## AsMg4P2Rb (#123)
PET-OMat-S (machine-learned potential) results
E_f: -0.64 eV per atom

## intermetallic Zr2AgAl (#25)
DFT (LDA) results
E_f: -0.28 eV per atom

## MgHgO2 (magnesium mercury oxide) (#59)
DFT-r2SCAN results
E_f: -1.56 eV per atom

## MgZnSnO4 (magnesium zinc tin oxide) (#74)
WC results
E_f: -2.00 eV per atom

## Rb2YGaBr6 (rubidium yttrium gallium bromide) (#148)
vdW-DF3-opt1 results
E_f: -1.87 eV per atom

## Ga7AlAs7P (R3m)
DFT-r2SCAN results
E_f: -0.48 eV per atom

## LiAgAl2Te4 (lithium silver aluminum telluride) (#121)
PET-OMat-S (machine-learned potential) results
E_f: -0.53 eV per atom

## AlAs2Ga3Sb2 (#156)
optB88-vdW results
remark: doubtful: it includes the strain energy of another functional's geometry
E_f: -0.24 eV per atom

## GeO4Pt (#65)
DFT-r2SCAN results
E_f: -1.21 eV per atom

## ZrTi5N6 (P-3m1)
DFT-HSE06 results
remark: doubtful: it includes the strain energy of another functional's geometry
E_f: -1.81 eV per atom

## Cd3HgMg2S3Te3 (#157)
vdW-DF-C09 results
E_f: -0.65 eV per atom

## InSScSe (#160)
DFT-PBEsol results
E_f: -1.25 eV per atom

## HfMo2Ru4Si5 (#139)
r2SCAN+SOC results
E_f: -0.51 eV per atom

## Ca2ZnCdSi2 (calcium zinc cadmium silicide) (#12)
DFT-PBEsol results
E_f: -0.42 eV per atom

## LiNaRb2Se4Zn2 (#21)
DFT-HSE06 results
E_f: -1.12 eV per atom

## Cd3S3TeZn (#6)
DFT-PBEsol results
E_f: -0.59 eV per atom

## SrPdCuGe2 (strontium palladium copper germanide) (#119)
PET-OMAD-S (machine-learned potential) results
E_f: -0.57 eV per atom

## Hf2Nb2CN3 (P-3m1)
WC results
E_f: -1.48 eV per atom

## CsKAgF5 (cesium potassium silver fluoride) (#47)
DFT-PBEsol results
E_f: -1.96 eV per atom

## F6O2PSb (#2)
SevenNet-l3i5+D3(BJ) (machine-learned potential) results
E_f: -2.32 eV per atom

## MoS2Se2Sn (#156)
optB88-vdW results
remark: doubtful: it includes the strain energy of another functional's geometry
E_f: -0.42 eV per atom

## CaAg5Si (P4/mmm)
optB88-vdW results
remark: doubtful: it includes the strain energy of another functional's geometry
E_f: 0.02 eV per atom

## As2GaIn5P2Sb2 (#5)
DFT-PBEsol results
E_f: -0.14 eV per atom

## AsGaInSb (#156)
PET-MAD-S 1.6 (machine-learned potential) results
E_f: -0.29 eV per atom

## intermetallic Hf2Sn (#65)
DFT-r2SCAN results
E_f: -0.33 eV per atom

## Mg2Cd3S2Te3 (Imm2)
DFT (LDA) results
remark: doubtful: it includes the strain energy of another functional's geometry
E_f: -0.68 eV per atom

## intermetallic NbNi2Ga (#123)
DFT-HSE06 results
remark: doubtful: it includes the strain energy of another functional's geometry
E_f: -0.30 eV per atom

## Hg3SbI3 (Pm)
PET-OMAD-S (machine-learned potential) results
E_f: -0.30 eV per atom

## Hg3SeTe2 (Imm2)
DFT-PBEsol results
E_f: -0.16 eV per atom

## LaZnGe3 (lanthanum zinc germanide) (#119)
DFT (LDA) results
E_f: -0.29 eV per atom

## NiZnTe (nickel zinc telluride) (#216)
RPA@r2SCAN results
E_f: -0.24 eV per atom

## CaPdAg (Imma)
DFT-HSE06 results
E_f: -0.55 eV per atom